Calculated properties

| crystal | symmetry | system | lab value | theory | formation energy [eV per atom] |
|---|---|---|---|---|---|
| ordered Mg0.6Cd0.4O | P21/m | - | - | DFT (r2SCAN) | -2.23 |
| Ga2Sr2Te5 | Pbca | - | - | DFT (r2SCAN) | -1.12 |
| Sr5As3 | C2/m | - | - | DFT (r2SCAN) | -1.28 |
| CrY2O6 | P-1 | - | - | DFT (r2SCAN) | -3.02 |
| mercurous chloride | I4/mmm | - | formation enthalpy -264.2 kJ/mol for Hg2Cl2 (298 K) | DFT (r2SCAN) | -0.71 |
| Cu5Se3 | P42/mnm | - | - | r2SCAN+rVV10 | -0.15 |
| SnCF8 | Pc | - | - | r2SCAN+rVV10 | -2.32 |
| Sc2YGe | Pnma | no spin | - | DFT (r2SCAN) | -0.55 |